Calculated properties

Calculations on Gd₂O₃ (C2/m, monoclinic) with PBEsol yield a max. atomic spin moment ms of 6.778 Bohr magnetons.

Calculations on NpO2F2 (R-3m) with r2SCAN+rVV10 yield a max. atomic spin moment ms of 1.108 Bohr magnetons.

With HSE06, we obtain for Li_Mn in AsCsMn (P4/nmm, tetragonal) (site fraction 1/8) a max. atomic spin moment ms of 4.153 Bohr magnetons.

Calculations on BaIrSbO6 (P312) with LDA yield a max. atomic spin moment ms of 1.066 Bohr magnetons.